DFT results

Calculations on rhombohedral PbSnI4 [R-3m, #166] with optB88-vdW yield an average volume per atom of 43.8 Å³/atom.

Calculations on RbAgF3 [Pm-3m] (started as Pm-3m) with WC yield a density of states within about 0.4 eV of the Fermi energy of 0.254 states/eV per atom.

With PET-MAD-S 1.6 (machine-learned potential), we obtain for tetragonal Sc2AlGaP4 [P4/mmm, #123] a Hill-averaged shear modulus GH of 53.22 GPa, a Hill Young's modulus EH of 134.3 GPa, a stiffness matrix element C11 of 186.9 GPa, a stiffness matrix element C12 of 59.91 GPa, a stiffness matrix element C13 of 42.84 GPa and a stiffness matrix element C33 of 182.6 GPa.

Calculations on tetragonal BeZnS2 [I-42d, #122] with DFT-PBE yield a conduction-band effective mass of 0.40 mₑ.